DFT results

At the hybrid DFT (HSE06) level, LiSc(OCN)₂(OH)₂ [Cm, No. 8] shows a calculated energy gap of 5.55 eV.
According to DFT (r2SCAN), CuInAs₂Se₆ [P31c, No. 159] has a K_0 of 21 GPa.
According to DFT (r2SCAN), LiCaO [P4/mmm, No. 123] has a heat of formation of -1.91 eV/atom.
According to DFT (r2SCAN), AlP [Iba2] (carriers: holes, per-atom: 0.05) has a r2SCAN superconducting transition temperature at a doping of 0.05 holes per atom of 0.6 K, a superconducting critical temperature T_c at a hole doping of 0.05 per atom (anisotropic theory, r2SCAN) of 0.7 K, a r2SCAN electron-phonon coupling constant λ at a doping of 0.05 holes per atom of 0.37 and a logarithmic average phonon frequency ω_log at 0.05 holes per atom in r2SCAN of 24.1 meV.
At the DFT (r2SCAN) level, YCuO₂ [P2/c, No. 13] shows an average volume per atom of 14.4 Å³ per atom.
At the r2SCAN+U level, Ba3TiO5 [P4/ncc] shows a K_0 of 56 GPa.
At the r2SCAN+U level, CsCuO [I4₁/acd, No. 142] shows a heat of formation of -1.12 eV/atom.
At the r2SCAN+rVV10 level, Ba₂TiNb₂WO₁₂ [P1, No. 1] shows a heat of formation of -3.10 eV/atom.
At the Boltzmann equation in PET-OMat, on a structure that the potential relaxed and DFT didn't level, Ba4Mn3O10 [Cmce] (temperature: 300) shows an off-diagonal share of the lattice thermal conductivity at room temperature in an MLIP-based BTE calculation of 17.27 %, a relative contribution of four-phonon processes to the scattering of heat-carrying modes at room temperature, from the Boltzmann transport equation with a machine-learned potential of 8.0 %, a phonon MFP at 50% of cumulative κ_L at room temperature from the Boltzmann transport equation with an MLIP of 17.0 nm, a lattice thermal conductivity κ_a at room temperature (Boltzmann transport, ML potential) of 2.31 W/m·K, a bb component of the lattice thermal conductivity tensor at room temperature (BTE with MLIP force constants) of 1.68 W/m·K and a lattice thermal conductivity along the c axis at room temperature (BTE, MLIP) of 2.12 W/m·K.
According to DFT (r2SCAN), BaZnSbP [P4/nmm, No. 129] has an intermediate-to-maximum principal plasma frequency ratio of 1, a solar absorptance of a flat surface of 53 %, a localised surface plasmon Q factor (−ε_1/ε_2) for 1064 nm light of 1.57, an optical reflectivity at a wavelength of 1064 nm of 65 % and a polarised reflectance contrast ΔR at 1064 nm of 59 points.
At the r2SCAN+rVV10 level, SbNOF₆ [P1, No. 1] shows a K_0 of 22 GPa.
At the Boltzmann equation in PET-MAD, on a structure that the potential relaxed and DFT didn't level, BePd₂S₃ [I-4m2, No. 119] (temperature: 300) shows an off-diagonal share of the lattice thermal conductivity at room temperature in an MLIP-based BTE calculation of 0.13 %, a relative contribution of four-phonon processes to the scattering of heat-carrying modes at room temperature, from the Boltzmann transport equation with a machine-learned potential of 7.5 %, a phonon MFP at 50% of cumulative κ_L at room temperature from the Boltzmann transport equation with an MLIP of 150.5 nm, a lattice thermal conductivity κ_a at room temperature (Boltzmann transport, ML potential) of 46.08 W/m·K, a bb component of the lattice thermal conductivity tensor at room temperature (BTE with MLIP force constants) of 46.08 W/m·K and a lattice thermal conductivity along the c axis at room temperature (BTE, MLIP) of 19.27 W/m·K.